According to r²SCAN, a (100)-oriented surface of Ta₂Zr₃C₅ (#12) (14.0 Å thick film) has a WF of 4.6 eV.